Relaxed structures from a DFT study of the aqueous oxidation of the Ga-As bond of Ga(OH)2(H2O)-AsH2 (a cluster model of GaAs) by Br2; 3 further explicit waters, multistep oxidation

They can include metastable forms and fragments. Learned potentials proposed many of the starting structures.

An intermediate (1 As, 2 Br, 1 Ga, 12 H and 6 O atoms, singlet), relaxed in B3LYP-D4 in a continuum of water:
22
pbc="F F F"
O -1.9 -0.741 -1.257
Ga -0.094 -0.838 -0.993
O 0.875 -1.739 -2.241
O 0.429 1.001 -0.876
As 0.46 -1.685 1.337
Br 3.116 -2.058 0.307
Br -1.729 -1.5 2.516
O -3.246 1.104 0.181
O -0.933 2.287 0.884
O 2.993 1.202 -0.434
H -2.322 -1.613 -1.285
H 1.734 -2.001 -1.863
H 1.422 1.139 -0.728
H -0.08 1.552 -0.177
H 0.652 -3.118 1.717
H 1.196 -0.879 2.359
H -2.803 0.378 -0.334
H -3.665 0.66 0.933
H -1.844 1.933 0.693
H -0.981 3.24 0.712
H 3.503 1.407 -1.234
H 3.218 0.27 -0.22

An intermediate (1 As, 2 Br, 1 Ga, 12 H and 6 O atoms, singlet), relaxed in B3LYP-D4 in a continuum of water:
22
pbc="F F F"
O -3.052 -1.572 0.263
Ga -1.302 -1.139 0.041
O -0.58 -0.124 1.5
O -0.078 -2.475 -0.234
As -0.934 0.424 -1.922
Br -3.029 1.696 -2.103
Br 2.974 1.456 -0.127
O 1.869 -0.784 2.049
O -0.057 2.347 0.91
O 1.194 -0.677 -1.914
H -3.601 -0.797 0.46
H -0.462 0.867 1.301
H 0.348 -0.439 1.776
H -0.455 -3.224 -0.72
H -0.044 1.624 -1.915
H -0.946 -0.071 -3.333
H 2.334 -0.139 1.464
H 2.149 -0.555 2.949
H 0.867 2.223 0.588
H 0.021 2.922 1.688
H 1.782 -0.099 -1.37
H 1.001 -1.465 -1.351

An intermediate (1 As, 2 Br, 1 Ga, 12 H and 6 O atoms, singlet), relaxed in B3LYP-D4 in a continuum of water:
22
pbc="F F F"
O 1.676 -0.219 0.758
Ga 0.298 -1.174 -0.027
O 0.151 -2.991 -0.159
O -0.83 -1.069 1.772
As -1.588 0.264 -0.999
Br 2.472 1.836 -1.894
Br -3.108 -1.556 -1.791
O -0.466 2.168 -0.372
O 0.155 1.432 2.192
O 1.222 -1.122 -1.906
H 2.148 0.332 0.104
H 0.492 1.94 2.945
H -0.666 -0.188 2.193
H -0.571 -1.738 2.429
H -2.675 0.929 -0.214
H -1.563 0.94 -2.332
H 0.414 2.154 -0.82
H -0.268 2.06 0.592
H 0.924 0.933 1.803
H -0.471 -3.353 0.489
H 1.604 -0.225 -2.106
H 0.649 -1.353 -2.657

An intermediate (1 As, 2 Br, 1 Ga, 12 H and 6 O atoms, singlet), relaxed in B3LYP-D4 in a continuum of water:
22
pbc="F F F"
O -0.656 -0.899 2.984
Ga -0.361 -1.865 1.472
O -0.195 -3.674 1.6
O 1.186 -1.033 0.707
As -2.116 -1.324 -0.287
Br 1.992 2.408 -1.903
Br -1.999 0.961 -0.857
O 1.515 1.484 1.224
O 1.279 -0.828 -1.877
O -0.859 4.156 -1.621
H -1.38 -1.263 3.516
H -0.144 -4.097 0.729
H 1.234 -1.039 -0.309
H 1.308 -0.056 0.972
H -3.572 -1.455 0.054
H -2.029 -1.951 -1.649
H 1.644 1.853 0.317
H 0.69 1.885 1.542
H 1.479 0.134 -1.981
H 2.031 -1.285 -2.284
H -0.045 3.61 -1.677
H -1.002 4.277 -0.671

An intermediate (1 As, 2 Br, 1 Ga, 12 H and 6 O atoms, singlet), relaxed in B3LYP-D4 in a continuum of water:
22
pbc="F F F"
O -2.17 -1.001 -0.941
Ga -0.376 -0.661 -1.032
O -0.239 1.24 -0.843
O 0.603 -1.35 -2.387
As 0.63 -1.305 1.24
Br 3.821 -0.615 -1.95
Br 1.527 -3.496 1.248
O -1.033 1.77 1.558
O 2.155 2.104 -1.288
O -3.001 -0.087 1.492
H -2.377 -1.931 -1.125
H -2.756 -0.499 0.624
H 2.71 1.315 -1.518
H 1.562 -1.159 -2.274
H 1.815 -0.541 1.762
H -0.26 -1.401 2.446
H -1.755 1.09 1.64
H -0.356 1.504 2.2
H 2.201 2.682 -2.067
H -0.513 1.529 0.097
H 0.697 1.604 -1.028
H -2.887 -0.792 2.147

The products' complex (1 As, 2 Br, 1 Ga, 12 H and 6 O atoms, singlet), relaxed in B3LYP-D4 in a continuum of water:
22
pbc="F F F"
O -0.82 2.783 -1.124
Ga 1.608 -0.785 0.237
O 0.585 2.797 1.163
O 0.831 0.298 1.649
As 0.003 -3.161 -1.397
Br 3.134 -2.23 1.299
Br 2.629 0.611 -1.353
O -1.525 0.204 -1.631
O 0.092 -1.619 -0.4
O -1.507 -0.953 1.712
H 0.73 1.307 1.47
H 0.031 2.845 0.335
H -0.084 -0.066 1.847
H 0.068 3.245 1.851
H 1.193 -2.868 -2.319
H 0.869 -4.033 -0.482
H -1.654 3.274 -1.074
H -0.929 -0.457 -1.196
H -1.128 -1.402 0.918
H -1.083 1.844 -1.315
H -1.46 0.012 -2.578
H -1.583 -1.645 2.387

The products' complex (1 As, 2 Br, 1 Ga, 12 H and 6 O atoms, singlet), relaxed in B3LYP-D4 in a continuum of water:
22
pbc="F F F"
O 1.329 2.429 1.066
Ga 0.24 0.036 -1.595
O -2.596 1.387 0.435
O -0.329 1.679 -0.764
As 0.852 -2.973 -0.422
Br -1.439 -0.48 -3.165
Br 2.332 0.521 -2.564
O -1.888 -1.066 1.298
O 0.35 -1.207 -0.236
O 1.694 -0.12 1.863
H -2.462 0.458 0.768
H -1.243 1.61 -0.314
H 0.326 2.027 -0.061
H -3.337 1.336 -0.189
H 0.039 -3.268 -1.686
H 2.124 -2.724 -1.24
H 1.574 1.528 1.413
H 1.226 -0.557 1.105
H -1.074 -1.165 0.739
H 2.145 2.797 0.694
H -2.466 -1.797 1.035
H 2.604 -0.451 1.822
